Calculated properties

compound & system & theory & remark & transition-state destabilisation relative to the clean surface, both energies referenced to the gas (positive = less stable) [eV] \\
\hline
the reaction Ru(Me-amd)2(CO)2* → Ru(Me-amd)(CO)2* + Me-amd* on Ru(0001) precovered with 1.3 Me-amd per nm² & 1.59 nm² cell, Me-amd: N,N'-dimethylacetamidinate & RPBE//rev-vdW-DF2 & the search may have missed a lower arrangement of the layer; the clean surface was searched harder than the layer; it binds differently on the clean surface & 1.08 \\